{"formula": "Al5GaP5As", "sg": "#8", "case": "pressure: 3 GPa", "xc": "DFT (r2SCAN)", "theoretical E_g [eV]": 1.76}
{"formula": "Rb2PbGeBr6", "sg": "R-3", "case": "at 3 GPa", "xc": "DD-PBE0", "theoretical E_g [eV]": 2.11}